crystal  symmetry  method  splitting between the top valence band and the next same-spin band [eV]
KLiMn(CO3)(PO4)  P21  r²SCAN+U  0.00